According to GGA-PBEsol, Te11Se (C2, no. 5) has a unit cell dimension a of 14.78 Å, a lattice constant b of 8.555 Å, a length of lattice vector c of 5.902 Å, a ρ of 6.600 g/cm3, a nearest-neighbor distance averaged over all atoms of 2.838 Å and a lattice angle β of the conventional cell of 90.17 degrees.
At the GGA-PBE level, wurtzite CdTe (P6_3mc, no. 186) shows a unit cell dimension a of 4.675 Å and a length of lattice vector c of 7.665 Å. In experiments on it, a = 4.572 Å (wurtzite).